DFT results

monoclinic zirconia (space group P2_1/c, No. 14), (N_O + F_i) complex, charge -1, spin 1/2, on the O site with 3 Zr at a mean 2.09 Å, about C1 symmetry, nucleus: N with 3 Zr at 2.12 to 2.18 Å and 1 F at 2.16 Å, part of the defect and with the most spin / HSE06 (remark: this charge is never the stable one) / spin-up minus spin-down p occupation in the atom's PAW sphere 0.529 electrons